| Formula | System | Theory | Remark | Orders of magnitude in uptake-rate ratio, TiN(100) over SiO2, at 150 °C | Orders of magnitude in uptake-rate ratio, TiN(100) over SiO2, at 250 °C | Orders of magnitude in uptake-rate ratio, TiN(100) over SiO2, at 350 °C |
|---|---|---|---|---|---|---|
| bare TiN(100) vs. amorphous SiO2 (4.1 OH nm⁻²) | initial uptake of tetrakis(dimethylamido)molybdenum after the inhibitor butanethiol (100 Pa; a full layer wherever it stays), precursor partial pressure 10 Pa | transition-state theory on r²SCAN+rVV10 (no better than guessing on published processes) | this method missed its lab check on sticking probabilities; first steps on ideal surfaces, not a film's selectivity; one patch of a glass that a learned potential made; the slab has a lower form; this approach missed its lab check on selectivity; uptake on SiO2 may be too high; uptake on TiN(100) may be too low | -77.8 | -65.0 | -56.3 |